First-principles data

## monoclinic AsSeCl (#11)
MACE-MPA-0+D3(BJ) (machine-learned potential) results
remark: without LO-TO splitting
ω_max(Γ): 269 cm⁻¹

## tetragonal HfGaAl2 (#139), cadmium dopant on an aluminum site, 1 in 18
optPBE-vdW results
electronic density of states near the Fermi level (within about 0.4 eV): 0.339 states/eV per atom

## hexagonal Mn5Ir (#189), (10-10) slab, 7.6 Å film
OFR2 results
work function Φ: 4.33 eV

## monoclinic Sr2ZnTeO6 (#12), indium dopant on a zinc site, 1 in 4
SevenNet-0+D3(BJ) (machine-learned potential) results
substitution energy: -0.21 eV

## AgOF, (010) film, about 10 Å thick (on the ordered crystal's own axes)
HSE06 results
remark: doubtful: the cell's symmetry or starting geometry may have kept it from a lower structure
calculated smallest valence-to-conduction band gap at the same k-point: 0.748 eV

## orthorhombic Pb4SnTe5 (#71), (100) slab, 4.5 Å film
GGA-PBEsol results
CBM depth below vacuum: 3.64 eV

## Ta2MoCo9 (P-3m1)
GGA-PBEsol results
lowest zone-center optical phonon frequency (negative if imaginary): 101.2 cm⁻¹

## Mn2Fe4CoNi4Pd (Pmm2)
HSE03 results
remark: doubtful: it includes the strain energy of another functional's geometry
ΔH_mix relative to Mn2Fe4CoNi5 (Pmm2) and Mn2Fe4CoPd5 (Pmm2): -12.95 meV/atom